Computed values

At the LAK on r²SCAN geometries level, an O atom (bonded to 2 Ga and 1 Zn; 2.20 Å from the defect) at an O vacancy (charge +2; the missing O was bonded to 2 Ga and 1 Zn; nearest metals Ga at 1.9 Å, Ga at 2.1 Å, Zn at 2.5 Å, Ga at 3.4 Å and Ga at 3.5 Å) in amorphous Ga-Zn-O with Ga:Zn = 2:1 (remark: such values missed their lab check; a learned potential made the glass) shows a ¹⁷O QCC (C_Q) of 5.26 MHz.

According to hybrid DFT (HSE06), hafnium-site titanium neighboring a hydrogen interstitial defect in orthorhombic HfO2 (Pca2_1, no. 29) (charge 0, spin 1/2, about C1 symmetry, nucleus: Hf with 7 O at 2.04 to 2.23 Å, 3.32 Å from the atom with the most spin) (remark: hardly checked against measurements for such a metal; the electron may be partly the host's own; the isotropic part lacks core polarization) has a principal component of A(¹⁷⁷Hf) with the smallest absolute value of 6.52 MHz, a ¹⁷⁷Hf principal hyperfine coupling constant (middle by magnitude) of 6.87 MHz and a largest-magnitude principal value of the ¹⁷⁷Hf hyperfine tensor of 7.13 MHz.

According to r²SCAN + one-dimensional multiphonon theory with HSE06 coupling, oxygen-site fluorine neighboring oxygen-site sulfur in low quartz (SiO2) (net spin 1 μB at charge 0 and 0 μB at charge -1, in a metastable form at charge -1) (remark: one charge is never the lowest (negative U); one vibration describes it poorly; near or past the s-wave limit, so it only shows fast capture; depends on where the coupling is taken; such values missed their lab check badly, and real capture can be far faster) has an electron capture cross-section σ_n at 300 K via direct multiphonon emission, defect charge q = 0 before capture of 4.2e-13 cm².

According to dielectric-dependent range-separated hybrid r²SCAN, free-standing puckered GeS ML with Se at one S site (remark: depends on the cell's size; the defect holds the carrier little better than the perfect sheet does; such values missed their lab check) has a donor level (+/0) above E_v of 0.02 eV, a donor level (+/0) below E_c of 3.44 eV and a vacuum-referenced (+1/0) charge transition level of -6.12 eV.

At the optB86b-vdW on r²SCAN geometries level, Cd migration by the vacancy mechanism in Al (Fm-3m) (on Al's site, paired with a vacancy of Al) (remark: not checked against measurements) shows a barrier to long-range 3D migration of 0.57 eV, a peak energy of the highest impurity–vacancy exchange step, measured from the most strongly bound impurity–vacancy pair of 0.28 eV and a vacancy–solute binding energy, positive for attraction of 0.10 eV.

According to HSE06 on r²SCAN geometries, the O atom (of those within 4 Å) whose 1s level changes most at interstitial H (charge -1) in amorphous Ga-Zn-O with Ga:Zn = 1:1 (remark: such values missed their lab check; a learned potential made the glass; some sites aren't minima in HSE06; some sites include a lasting rearrangement of the glass; most sites probably have a lower form) has a ¹⁷O NMR quadrupolar coupling magnitude abs(C_Q), averaged over 34 sites of 4.04 MHz, a ¹⁷O C_Q magnitude (min of 34 sites) of 1.79 MHz, an unsigned ¹⁷O QCC (C_Q), max. over 34 sites of 5.84 MHz, a SD (1σ) of abs(C_Q) for ¹⁷O over 34 sites of 1.10 MHz, a site-averaged magnitude of C_Q for ¹⁷O coordinated to 2 Ga and 1 Zn (9 sites) of 4.94 MHz and a site-averaged magnitude of C_Q for ¹⁷O coordinated to 2 Ga and 2 Zn (6 sites) of 3.15 MHz.

According to LAK on r²SCAN geometries, an O atom (bonded to 2 In and 1 Ga; 3.04 Å from the defect) at an O vacancy holding two H (charge +2; as one H on metal and a hydroxyl; the missing O was bonded to 3 In and 1 Zn; nearest metals Zn at 1.9 Å, In at 2.1 Å, In at 2.2 Å, Ga at 3.7 Å and In at 3.8 Å) in a-In–Ga–Zn–O with cation ratio In:Ga:Zn = 2:1:2 (remark: such values missed their lab check; a learned potential made the glass) has a ¹⁷O QCC (C_Q) of 2.30 MHz.

At the CCSD(T)//ωB97X-D3(BJ) level, gaseous MnBr(CO)3 (name: bromotricarbonylmanganese) (remark: not checked against measurements) shows a first vertical ionization energy of 9.34 eV.

At the TASK on r²SCAN geometries level, InSb (F-43m) with Sc on 3.12% of the In sites (4.5×10²⁰ cm⁻³) (periodic array of neutral dopants, at the undoped r2SCAN+rVV10 lattice, no spin-orbit coupling) (remark: not checked against measurements) shows a doping-induced valence band edge shift (aligned at the host cores) of -0.077 eV, a VBM spectral weight of 95 %, a Sc contribution to the valence band maximum of 3.0 %, a shift of the conduction band minimum on doping, referenced to the host atomic cores of 0.103 eV, a CBM spectral weight of 92 % and a Sc-projected weight of the conduction-band edge of 0.3 %.

According to DFT (r2SCAN), Cr on Ge's site in diamond-cubic Ge (Fd-3m) (neutral, 2 unpaired electrons) has a diagonal element of the isotropic on-site force-constant matrix of Cr of 10.3 eV/Å².

At the PBEsol + non-self-consistent spin-orbit coupling on rescaled r²SCAN geometries level, a freestanding 3.11 nm (111) film of cubic Ir (Fm-3m, no. 225) (14 atomic layers, with 7.8 F atoms/nm² adsorbed in an ordered layer on the top face, 300 K, current along [10-1]) (remark: not checked against measurements) shows a Sharvin conductance per unit width of 55.6 G₀/nm, a ballistic conductance normalised to cross-sectional area of 1.39 ×10¹⁵ S/m², a conductance per unit cross section relative to bulk in the ballistic limit of 0.716, a relative conductivity σ/σ_bulk (constant-τ approximation, same τ for both) of 0.521 and a fraction of the adsorbate-free film's ballistic conductance along the same lattice direction of 0.821.

According to DFT (r2SCAN), As substituting for Si at the coincidence interface of B20 CoSi(001) with Ti(0001) (one solute atom per 1.15 nm², matched at 6:15 surface cells, rotated by 0°, Ti strained by 3.4% and -0.5%) (remark: this method missed its lab check; an idealized interface, with no sites tried inside the Ti; the partner has distorted; r2SCAN probably overstates its magnetism; a lower structure may exist; a lower, rearranged form isn't counted; may not be fully relaxed; the host has moments that may be an artifact; the interface was relaxed in a higher electronic state; the conductor would break within itself first) has a solute-induced change in the work of separation per solute atom in the Rice-Wang model, solute on the CoSi side after fracture (negative = embrittling) of -0.74 eV and a ΔW_sep (solute on the CoSi fracture surface) of -0.10 J m⁻².

According to DD-r²SCAN, silicon-site beryllium neighboring silicon-site beryllium in 4H-SiC (in its lowest form at each charge) (remark: not checked against measurements) has a relaxation volume (charge state -1, electron reservoir at the VBM) of 0.1 Å3, a relaxation volume (charge state -1, electron reservoir at the CBM) of -0.4 Å3, a strain derivative of the defect formation energy, dE_f/dε, for biaxial tension in the (001) plane, q = -1, E_F at the VBM of 69 meV/%, a rate of change of the formation energy with uniaxial-stress tensile strain along [100], q = -1, Fermi energy at the valence band edge, lowest value over orientations of 10 meV/% and a max ∂E_form/∂ε for [100] uniaxial stress, tension positive, maximum taken over orientations, charge state q = -1, ε_F = VBM of 55 meV/%.

According to r²SCAN ΔSCF, a Ga atom (neighbours O at 1.82, 1.84 and 1.89 Å; H at 1.58 Å; nearest metal Ga at 2.98 Å; 1.58 Å from the defect) at an O vacancy holding two H (charge +2; as one H on metal and a hydroxyl; the missing O was bonded to 2 In and 1 Ga; nearest metals Ga at 1.8 Å, In at 2.3 Å, In at 2.9 Å, In at 3.7 Å and Ga at 3.7 Å) in amorphous In-Ga-O with In:Ga = 1:1 (remark: not checked against measurements; a learned potential made the glass; without the cell's charged background, about 0.2 eV higher per unit of positive charge) has a ΔBE(Ga 2p) relative to the Ga mean in the defect-free film of 0.14 eV.

At the harmonic transition-state theory on r²SCAN+rVV10//rev-vdW-DF2 level, the reaction AlH3(N(CH3)3)* → AlH2(N(CH3)3)* + H* on Al/Rh-terminated RhAl(110) precovered with 11.9 F per nm² (1.01 nm² cell) (remark: the same calculation in rev-vdW-DF2 missed its lab check on clean surfaces' barriers; the layer has a lower arrangement that the search missed; the saddle has no imaginary mode on a rigid slab; the surface itself rearranges; counts from the reactant's rearranged layer; may include a further rebuilding of the surface; any barrier to entering the layer is left out; the saddle is mainly another motion than the bond's breaking; may be too fast, as any rise to the separated fragments isn't counted) shows a base-10 logarithm of the reaction probability per incident gas molecule at 300 °C, if not blocked by the layer of 0.0.

According to LAK on r²SCAN+rVV10 geometries, Hf-substituted 2H-MoSe2 (P63/mmc, 4.17% of Mo replaced, N_Hf = 6.7×10²⁰ cm⁻³) (bulk layered crystal, periodic array of neutral dopants, at the undoped r2SCAN+rVV10 lattice, no spin-orbit coupling) (remark: not checked against measurements; its carriers are neither clearly free nor bound) has an energy of the lowest VBM-derived level in the doped crystal relative to the undoped VBM of -0.530 eV, a share of the valence-band-edge spectral weight in the lowest split level of 11 %, a shift caused by doping in the second lowest of the levels split from the top of the valence band of 0.116 eV and a spectral weight of the second-lowest sublevel of the split valence band edge of 86 %.

According to harmonic transition-state theory on optB88-vdW//rev-vdW-DF2, the reaction Nb(CH3)3Cl2* → Nb(CH3)2Cl2* + CH3* on Si-terminated NbSi2(10-12) precovered with 6.5 CH3 per nm² (1.53 nm² cell) (remark: the same calculation in rev-vdW-DF2 missed its lab check on clean surfaces' barriers; the barrier may be far too high, as the path may not begin at the reactant's lowest pose; the saddle has no imaginary mode on a rigid slab; the surface itself rearranges; the layer rearranges into a higher form than its reference, and a lower one may exist; may include a further rebuilding of the surface; may be too fast, as any rise to the separated fragments isn't counted) has a base-10 logarithm of the reaction probability per incident gas molecule at 300 °C, if not blocked by the layer of -19.3.

According to HSE06 on r²SCAN geometries, an In atom (bonded to 6 O; 3.77 Å from the defect) at an O vacancy (charge +2; the missing O was bonded to 1 In, 1 Ga and 1 Zn; nearest metals Ga at 2.1 Å, Zn at 2.1 Å, In at 2.2 Å, Ga at 3.1 Å and Ga at 3.3 Å) in a-In–Ga–Zn–O with cation ratio In:Ga:Zn = 3:2:1 (remark: such values missed their lab check, which had only other elements; a learned potential made the glass; the sign means little, as η is near 1) has a QCC C_Q for In-115 of 290 MHz.

At the optB86b-vdW on r²SCAN geometries level, aluminum-site vanadium in hexagonal AlTi2N (P6_3/mmc, no. 194) shows a local magnetic moment on V of 0.45 μB.

At the HISS level, one water molecule incorporated either molecularly or dissociatively (two OH) in amorphous GaZnO of composition Ga:Zn = 5:1 (remark: a learned potential made the glass; not checked against measurements, and a related check on crystals missed) shows a σ over void-adjacent sites of E(2 OH) − E(molecule) of 0.36 eV.

According to HSE06 on r²SCAN geometries, a hydroxyl's H at an O vacancy holding two H (charge +2) in amorphous In-Ga-O with In:Ga = 2:1 (remark: such values missed their lab check, which had only other elements; a learned potential made the glass; some sites include a lasting rearrangement of the glass) has a mean abs(C_Q) for ²H over 8 sites of 0.214 MHz, a min abs(C_Q) for ²H over 8 sites of 0.142 MHz, a highest absolute value of C_Q(²H) across 8 sites of 0.304 MHz and a ²H NQCC (C_Q) magnitude scatter (1σ, N = 8 sites) of 0.063 MHz.

At the harmonic transition-state theory on optB88-vdW//rev-vdW-DF2 level, the reaction Ni(tmeda)Cl2* → Ni(CH3N(CH3)CH2CHN(CH3)CH3)Cl2* + H* on Al/Ni-terminated NiAl(110) precovered with 21.9 Ni per nm² (1.64 nm² cell, tmeda: tetramethylethylenediamine) (remark: the same calculation in rev-vdW-DF2 missed its lab check on clean surfaces' barriers; the barrier may be too low, as DFT didn't follow the whole path; may be too fast, as any rise to the separated fragments isn't counted) shows a log10 of the fraction of gas-phase collisions with the surface that lead to reaction at 300 °C of 0.0.

At the ωB97M-V/SMD//B3LYP-D4 level, the aqueous cleavage of the Si-O bond of Si(OH)3-OB(OH)3⁻ (a cluster model of borosilicate glass) by HF2⁻ with NH4⁺ (3 further explicit waters, etchant at 1 mol/L, its parts already together, associative path) (remark: this method missed its lab check) shows a largest free energy barrier at 25 °C measured from the reactants or any preceding minimum of 46.5 kJ mol⁻¹ and a log10(k_Eyring/s⁻¹) per bond at 25 °C with 1 mol/L pre-associated etchant of 4.6.

At the r²SCAN+rVV10 level, isolated Pt adatom on an unsupported 1T-ZrS2 monolayer (remark: at one charge the adatom has sunk in, nearly as a split interstitial; one charge is never the lowest in HSE06 (negative U); such values missed their lab check) shows a double donor level (2+/+) above E_v of 0.01 eV, a double donor level (2+/+) below E_c of 1.53 eV and a vacuum-referenced (+2/+1) charge transition level of -6.79 eV.